DFT results

| compound | symmetry | theory | remark | surface energy [J m-2] |
|---|---|---|---|---|
| Au2GeHgSTe3 (001) surface | Cm | r2SCAN+rVV10 | - | 0.20 |
| ordered Ba0.5Sr3.5Al6O12Se (0001) surface | R3m | r²SCAN | may be polar | 1.36 |
| GeMg7S24Zn16 (10-1) surface | Pm | r²SCAN | - | 0.46 |
| Cr3GeN (110) surface | P-42_1m | PBEsol | - | 2.00 |
| GaHgSbTe (01-15) surface | R3m | r2SCAN+rVV10 | - | 0.50 |
| ordered CdTe0.5Se0.25S0.25 (102) surface | I-4 | r2SCAN+rVV10 | - | 0.43 |
| Sn3Ti5 (10-11) surface | P6_3/mcm | LDA | - | 1.84 |
| MnPt2Ta (213) surface | I4/mmm | r²SCAN | - | 2.26 |